First-principles data

crystal	system	functional	remark	result
surface step COOH* → CO* + OH* on Al-terminated ZrAl3(110) with the D0₂₃ structure	-	optB88-vdW//rev-vdW-DF2	the same calculation in rev-vdW-DF2 missed its lab check	activation barrier relative to the adsorbed reactant 0.84 eV
N2O(ads) → N2(ads) + O(ads) on Ir(111) at a PF3 precoverage of 2.9 nm⁻²	slab cell with a surface area of 1.03 nm²	rev-vdW-DF2	this method missed its lab check on clean surfaces' barriers	activation barrier relative to the adsorbed reactant 0.10 eV; reverse reaction barrier with respect to separately adsorbed products 2.27 eV; transition-state energy referenced to the vapor-phase reactant -0.53 eV; transition-state energy relative to that on the clean surface, both referenced to the gas phase -0.01 eV
elementary step BH2N(C(CH3)(NCH3))(CH3)* → BHN(C(CH3)(NCH3))(CH3)* + H* on the (10-11) surface of ruthenium	-	r²SCAN+rVV10//rev-vdW-DF2	the same calculation in rev-vdW-DF2 missed its lab check; a lower, chelated state may have been missed	activation barrier relative to the adsorbed reactant 0.16 eV
SiCl4(ads) → SiCl3(ads) + Cl(ads) on Si-terminated CoSi2(111), PF3-precovered at 1.8 nm⁻²	slab cell with a surface area of 1.12 nm²	optB88-vdW//rev-vdW-DF2	the same calculation in rev-vdW-DF2 missed its lab check on clean surfaces' barriers	activation barrier relative to the adsorbed reactant 1.32 eV; transition-state energy referenced to the vapor-phase reactant 0.68 eV; transition-state energy relative to that on the clean surface, both referenced to the gas phase 0.05 eV
the reaction Rh(hfac)(CO)2* → Rh(CO)2* + hfac* on Rh(111) precovered with 11.4 Al per nm²	1.57 nm² cell, hfac: hexafluoroacetylacetonate	optB88-vdW//rev-vdW-DF2	the same calculation in rev-vdW-DF2 missed its lab check on clean surfaces' barriers; the surface itself rearranges; it may split as it lands; the layer has a lower arrangement that the search missed; the search may have missed a lower arrangement of the layer	activation barrier relative to the adsorbed reactant 0.56 eV
HfH(NH2)Cl* → HfH(NH2)* + Cl* on Hf/N-terminated HfN(100)	-	rev-vdW-DF2	this method missed its lab check	activation barrier relative to the adsorbed reactant 0.75 eV
reaction AlCpI2* → AlI2* + (Cp)* on Al-terminated NiAl(100)	-	RPBE//rev-vdW-DF2	an adsorbate's ring lies on the surface, and has nearly left its metal	activation barrier relative to the adsorbed reactant 0.00 eV
surface reaction Mo(C6H6)(CO)3(ads) → Mo(CO)3(ads) + C6H6(ads) on NH-covered Mo(110) (9.1 NH per nm²)	slab cell with a surface area of 1.75 nm²	r²SCAN+rVV10//rev-vdW-DF2	the same calculation in rev-vdW-DF2 missed its lab check on clean surfaces' barriers; the layer rearranges into a lower form than its reference; counts from the reactant's rearranged layer; the top may be too high, as its layer is in a higher form than the reactant's; only an estimate, as no saddle converged	activation barrier relative to the adsorbed reactant 2.30 eV